crystal & space group & functional & remark & mixing energy relative to YGe$_2$ and ScGe$_2$ in the I41/amd structure [meV/atom] \\
\hline
monoclinic YScGe$_4$ & P2/c, No. 13 & r2SCAN+SOC & doubtful: it includes the strain energy of another functional's geometry & 17.62 \\